{"compound": "Sc3SiTe2", "space_group": "C2/m, monoclinic", "method": "r2SCAN", "volume [Å³/atom]": 24}
{"compound": "PdV2", "space_group": "Fd-3m, cubic", "method": "LDA", "density of states within about 0.2 eV of the Fermi level [states/eV per atom]": 1.118}